Calculated properties

Al3 As1 Ga2 P4 (Imm2, #44); PET-OMat-S+D3(BJ) (machine-learned potential); lowest zone-centre optic mode frequency (negative when imaginary): 74.12 cm-1
Al3 Ga1 In2 Sb6 (P3m1, #156), neutral In vacancy (VIn) (site 2 of 2), 36-atom cell, chemical potentials of the pure elements; PBEsol (remark: doubtful); ΔEf: 1.8 eV
Ta1 Te5 (Cmcm, #63), neutral Ta on the Te site (TaTe) (2-fold site), 36 atoms/cell; rVV10; density of states within about 0.4 eV of the Fermi energy: 0.517 states/eV per atom
Al1 As5 Ga5 P1 (Cm, #8), neutral As vacancy (VAs) (site 4 of 5), 36 atoms/cell; r2SCAN; mean outward relaxation of the nearest neighbours around the defect: -0.226 Å; maximum displacement of a host atom from its unrelaxed position: 0.607 Å
Cu2 Ge1 S2 Se2 Zn1 (110) (Pmn21, #31), 10.0 Å slab; r2SCAN; ionization energy: 5.0 eV
Fe2ZrSi2 (I4/mmm), (100) surface, 3.8 Å film; optB88-vdW; net magnetization: 0.5 μB per atom
Mg2HfTiP3N (C2/m); PBEsol+DMFT; calculated bandgap: 0.0 eV
As1 In5 P1 Sb3 (010) (Imm2, #44), 4.5 Å slab; optPBE-vdW; ionization energy: 4.9 eV
Ge1 Hf2 O8 Sn1 (C2/m, #12), neutral Hf vacancy (VHf), 36 atoms/cell; LAK; M_tot per cell: 4 Bohr magnetons; largest atomic spin magnetic moment: 0.737 Bohr magnetons
Co8 Ga4 Nb1 Ta3 (Pm-3m, #221); PBEsol; E_f: -0.4 eV atom⁻¹
Co2 Ni1 Ta1 (I-4m2, #119); PBEsol+SOC; density of states within about 0.2 eV of the Fermi energy: 0.846 states/eV per atom; largest atomic spin magnetic moment: 0.868 Bohr magnetons; maximum absolute local orbital moment: 0.054 Bohr magnetons
Ir1 Ru2 (10-10) (P-3m1, #164), 9.4 Å slab; PBEsol; surface energy σ: 3.3 J m⁻²
SnPtTe3S (P1); rev-vdW-DF2; reflectance R at λ = 589 nm: 53.58 %; 589 nm refractive index: 3.773; imaginary part of the refractive index at 589 nm: 3.119; 193 nm refractive index: 1.172; imaginary part of the refractive index at 193 nm: 1.944
Ir1 Li2 Si3 (P63/mmc, #194), neutral Si on the Li site (SiLi), 36-atom cell, chemical potentials of the pure elements; PBEsol; ΔEf: 1.5 eV
Ca1 Nb2 Ru3 (P4/mmm, #123); r²SCAN+SOC; V/N: 17 A^3/atom
S1 Se2 Te2 Zn5 (Cm, #8); Stillinger-Weber (force field) (remark: without LO-TO splitting); highest optical phonon frequency at Γ: 423 cm-1
Au1 Ga1 Zn4 (P4/mmm, #123), Si replacing Ga (SiGa), on 1 of 4 sublattice sites; HSE06 (remark: doubtful); ΔE_sub: 0.7 eV
PdAgZn2 (Fm-3m), (110) surface, 10.8 Å film; LDA; work function: 4.9 eV
Ca1 La2 Pd2 (P4/mbm, #127); r2SCAN; density of states within about 0.4 eV of the Fermi energy: 0.847 states/eV per atom
In2S3 (R-3c), Sb substituting for S, 1 in 24; MS0 (remark: doubtful: it includes the strain energy of another functional's geometry); ΔE_sub: 2.7 eV
F6 H1 Hg1 Li2 (C2/m, #12); HSE06 (remark: doubtful: it includes the strain energy of another functional's geometry); E_f: -2.0 eV atom⁻¹
Br2 I1 K1 (10-10) (R-3m, #166), 9.1 Å slab; HISS; calculated bandgap: 3.3 eV
Cr1 I6 Tl1 V1 (11-20) (P312, #149), 14.2 Å slab; HISS; electron affinity χ: 4.8 eV
Cr1 Mn1 Pd6 (P4/mmm, #123), Co replacing Cr (CoCr), on 1 of 4 sublattice sites; PBEsol; density of states within about 0.4 eV of the Fermi energy: 1.181 states/eV per atom; spin polarization P close to the Fermi level: 20.62 %; M_tot per cell: 28.64 Bohr magnetons; largest atomic spin magnetic moment: 3.929 Bohr magnetons